AlCl₂* → AlCl* + Cl* on Al/Cu-terminated θ-CuAl₂(101) by rev-vdW-DF2 => Al-Cl distance in the transition state (breaking bond) 2.88 Å, magnitude of the transition state's imaginary frequency (rigid slab) 61 cm-1, net Bader charge on the adsorbate in the transition state -0.42 e, zero-point correction to the forward barrier -0.01 eV
reaction MoCp(CO)2(NO)(g) + 29/10 CH3OH(g) → Mo(s) + 4/5 CpH(g) + 59/10 HCHO(g) + 1/2 N2(g) by ωB97M(2) with measured sublimation enthalpies (remark: the same calculation in ωB97M-V missed its lab check) => reaction enthalpy at 298 K 3.17 eV
the reactant complex of the gas-phase abstraction Co(tmeda)Cl2 + CH3 → Co(CH3N(CH2)CH2CH2N(CH3)CH3)Cl2 + CH4, triplet; tmeda: tetramethylethylenediamine by r²SCAN-D4//ωB97X-D3(BJ) (remark: not checked against measurements; spin-contaminated) => enthalpy at 298 K relative to the separated reactants -69.5 kJ/mol
amorphous In-Ga-Zn oxide (In:Ga:Zn = 1:4:1), O atom (bonded to 1 In and 2 Ga; 3.20 Å from the defect) at an O vacancy (charge +2; the missing O was bonded to 3 Ga; nearest metals Ga at 2.4 Å, Ga at 2.8 Å, Ga at 2.9 Å, Ga at 3.2 Å and Ga at 3.3 Å) by r²SCAN (remark: such values missed their lab check; a learned potential made the glass; includes a lasting rearrangement of the glass) => quadrupole coupling C_Q of ¹⁷O 5.21 MHz, field-gradient asymmetry η 0.66
4H-polytype SiC(0001̄) otherwise covered by H, reaction B(CH3)3(g) → B(CH3)2* + CH3* (dissociative adsorption) at two neighbouring top atoms (bare C and bare C), surface supercell of 0.98 nm² by r²SCAN+rVV10 => zero-point correction to the reaction energy (from the separated reactants to the product) 0.17 eV
dissociation of adsorbed SiH₂Cl₂ into adsorbed SiHCl₂ and H on the Cl-covered, Si-terminated NbSi₂(101̄2) surface (9.1 Cl nm⁻²), A = 1.53 nm² by optB88-vdW//rev-vdW-DF2 (remark: the same calculation in rev-vdW-DF2 missed its lab check on clean surfaces' barriers; the layer has a lower arrangement that the search missed; the surface itself rearranges; counts from the reactant's rearranged layer; the top may be too high, as its layer is in a higher form than the reactant's; the search may have missed a lower arrangement of the layer; may include a further rebuilding of the surface; the barrier may be far too high, as the top wasn't joined to the reactant; any barrier to entering the layer is left out; no saddle, as the path falls straight to the products) => energy of the proposed path's top relative to the gas-phase reactant 1.04 eV
HfZrO4 [Pc], vacancy of O next to a vacancy of Zr, on the O site with 1 Hf + 2 Zr neighbours at a mean 2.11 Å, net spin 0 μB at charge -2 and 1 μB at charge -3 by HISS (remark: such barriers missed their lab check, and real ones can be far lower) => classical capture barrier from the configuration-coordinate curves (electron capture at charge -2) 0.04 eV, Marcus capture barrier (electron capture at charge -2) 0.04 eV
cleavage of the Si–O bond by HF in water for the Si(OH)F₂-OSiH₃ cluster model of SiO₂, no added explicit waters, c(etchant) = 1 mol dm⁻³, via an associative pathway by LC-ωPBE-D3(BJ)/SMD//B3LYP-D4 (remark: this method missed its lab check; the change with temperature is unreliable) => log10 of the Eyring rate per bond in s⁻¹ (80 °C, 1 mol/L of etchant) -2.3
thermal ALD of Pt on Pt(111) from Pt(CH3)3Cp, then CH3CH2I, then H2, doses: 10 Pa for 2 s then 100 Pa for 10 s then 100 Pa for 10 s, with 5 s purges by a mean-field microkinetic model on RPBE//rev-vdW-DF2 (worse than guessing on published processes) (remark: this model missed its lab check; the precursor already loosens a ligand as it lands; the model has no sink for the precursor's carbon, so any that stays limits growth; no growth of Pt, with solid C favoured; that may be false, as this functional puts deposition too far uphill) => net Pt growth per cycle (200 °C) 0.00 atoms/nm², net Pt growth per cycle (300 °C) 0.00 atoms/nm², net Pt growth per cycle (400 °C) 0.00 atoms/nm²
amorphous Ta₂O₅ surface at a coverage of 4.7 OH per nm², adsorbed product of the step O-H* + O-AlMe(OiPr)* → (O)2Al(OiPr)* + CH4 (earlier: AlMe2(OiPr) monomer binds at O-H and loses Me as CH4), surface coverage 0.79 nm⁻² by r²SCAN on r²SCAN+rVV10 geometries (remark: one small patch, and a learned potential made the glass; the surface is metastable, as it has a lower form; the product may have lower forms) => shift of the vacuum level by the adsorbate (relative to the adsorbate-free surface) -0.08 eV
bulk AlAs (F-43m) in which 3.12% of the arsenic sites are occupied by silicon (impurity density 6.8×10²⁰ cm⁻³), periodic neutral impurities, r2SCAN lattice of the undoped host, spin-orbit coupling neglected by HSE06 on r²SCAN geometries (remark: not checked against measurements) => number of free holes per dopant 1, computed band gap of the undoped host 2.086 eV
the gas-phase ion-pair formation e⁻ + CoFCl(tmeda) → CoF(tmeda)⁺ + Cl⁻ + e⁻, tmeda: tetramethylethylenediamine by B2GP-PLYP-D3(BJ)//ωB97X-D3(BJ) (remark: not checked against measurements) => thermochemical threshold energy at 0 K 6.22 eV
amorphous In-Ga-Zn oxide (In:Ga:Zn = 2:1:3), In atom (bonded to 6 O; 2.76 Å from the defect) at an O vacancy (charge +2; the missing O was bonded to 2 In and 1 Zn; nearest metals Zn at 2.1 Å, In at 2.4 Å, In at 2.8 Å, Zn at 3.1 Å and Zn at 3.1 Å) by r²SCAN (remark: such values missed their lab check, which had only other elements; a learned potential made the glass; includes a lasting rearrangement of the glass) => quadrupole coupling C_Q of ¹¹⁵In 332 MHz, field-gradient asymmetry η 0.30
bare anatase TiO2(101), C atom (bonded to 3 H and Al; one of 2 alike) of intact adsorbed AlMe3, coverage 0.86 per nm² by r²SCAN ΔSCF on r²SCAN+rVV10 geometries (remark: its lab check passed, but had no case like this) => core-level C 1s binding energy (from the vacuum level of the adsorbate-free surface, calibrated to one measured line) 288.01 eV
bare RuAl(110), C atom (bonded to H, 2 C and Ru; one of 4 alike) of intact adsorbed (benzene)(1,3-cyclohexadiene)ruthenium, coverage 1.00 per nm² by RPBE ΔSCF on r²SCAN+rVV10 geometries (remark: not checked against measurements; partly dissociated, with a bond stretched by over 18%; at best metastable, as a reacted form is lower) => core-level C 1s binding-energy shift (relative to C bonded to H, 2 C and Ru in gaseous Ru(C6H6)(chd), a weighted mean over 8 such atoms, after adding the adsorbate-free surface's work function) -1.13 eV
GaN (gallium nitride), complex formed by a P atom occupying a N lattice site and a P atom occupying a N lattice site (P_N–P_N), charge +1, spin 1/2, about Cs symmetry, nucleus: Ga with 4 N at 1.93 to 1.95 Å, 5.04 Å from the atom with the most spin, mean of 2 alike by HSE (remark: this charge is never the stable one; the isotropic part lacks core polarization) => principal ⁶⁹Ga hyperfine value (smallest in size) 1.46 MHz, principal ⁶⁹Ga hyperfine value (middle in size) 1.97 MHz, principal ⁶⁹Ga hyperfine value (largest in size) 10.0 MHz
amorphous Ga-Zn oxide (Ga:Zn = 1:1), Ga atom (bonded to 4 O; 3.68 Å from the defect) at an O vacancy (charge +2; the missing O was bonded to 2 Ga and 1 Zn; nearest metals Ga at 1.6 Å, Ga at 2.0 Å, Zn at 2.0 Å, Zn at 3.0 Å and Zn at 3.4 Å) by HSE06 on r²SCAN geometries (remark: such values missed their lab check; a learned potential made the glass; includes a lasting rearrangement of the glass) => quadrupole coupling C_Q of ⁷¹Ga 11.9 MHz
zircon-type hafnium silicate, Sb atom occupying a Hf lattice site (Sb_Hf), net magnetization 1 μB (q = -4), 0 μB (q = -5) by HSE (remark: one charge is never the lowest (negative U); it has rearranged away from the named sites; an unsure charge correction) => transition level above valence band (-4/-5) 6.47 eV, transition level below conduction band (-4/-5) 0.77 eV
luzonite-type Ga₀.₇₅Al₀.₂₅As, Na interstitial defect (Naᵢ), atomically ordered alloy by DD-RSH-CAM + a hydrogenic model with r²SCAN's band mass (remark: a lower state may be missing; this method missed its lab check) => transition level above valence band (+1/0) 1.89 eV, transition level below conduction band (+1/0) 0.00 eV
one Zr atom on free-standing 1H-MoS₂ single layer with one column of S (upper and lower) substituted by O, as adsorbed by r²SCAN+rVV10 (remark: this method missed its lab check) => distance from the sheet's mid-plane 2.38 Å
TaTiN₂ [I4₁/amd, tetragonal], Fe diffusion by exchange with a vacancy, ordered compound, not a random alloy, X_N–V_N pair (X = migrating atom) by PBEsol on r²SCAN geometries (remark: the same calculation in r2SCAN missed its lab check; diffusion in real samples may be far faster) => activation energy of diffusion with equilibrium vacancies (against N2) 4.26 eV
TiSi₂ (titanium disilicide) [Cmcm, orthorhombic], Co atom occupying a Ti lattice site (Co_Ti) by RPBE on r²SCAN geometries (remark: not checked against measurements) => solution energy (against bulk Co and bulk Ti) 2.21 eV
amorphous Ga₂O₃ network, reaction Ga-O + NH3 → Ga-NH2 + H-O of one molecule with one Ga-O bond, one representative bond, d(Ga–O) = 1.88 Å, forming ∠Ga–O–Ga = 123° and 136°, attacked Ga bound to 4 O, leaving O to 3 Ga by PBE0-D3(BJ) on r²SCAN+rVV10 geometries (remark: not checked against measurements; a learned potential made the glass; other bonds change too; the search is unsure in glasses with a metal) => energy of the molecule beside the bond before it reacts (relative to the free gas and the empty glass) 0.50 eV
the reaction Cu(dmap)2* → Cu(dmap)* + dmap* on Al/Cu-terminated η2-CuAl(001) (axes b < c < a), dmap: 1-dimethylamino-2-propoxide by harmonic transition-state theory on r²SCAN+rVV10//rev-vdW-DF2 (remark: the same calculation in rev-vdW-DF2 missed its lab check on barriers; the saddle has no imaginary mode on a rigid slab; it probably has a faster way to split) => log10 of the forward rate constant in s⁻¹ (200 °C) 6.3, log10 of the forward rate constant in s⁻¹ (300 °C) 7.7, log10 of the forward rate constant in s⁻¹ (400 °C) 8.7, log10 of the backward rate constant in s⁻¹ (300 °C, per site at unit coverages) 2.5, log10 of the reaction probability per collision from the gas (300 °C) 0.0